Task: estimate the r2SCAN+U result for Cu$_{2}$Au$_{2}$TiO$_{4}$ in P$\bar{1}$ (remark: the magnetic order is undecided).
Answer: largest site-resolved magnetic moment 0.57 μ_B, magnetic polarization J 0.04 T, magnitude of the spin polarisation of the Fermi-level density of states 25 % and magnetic energy difference ΔE = E$_{other}$ − E$_{FM}$ (lowest-energy other order) -28 meV per magnetic atom

Task: estimate the DFT-r2SCAN result for LiMnPd$_{2}$ in P$\bar{6}$m2.
Answer: modulus of elasticity in shear 33 GPa and modulus of elasticity in tension 88 GPa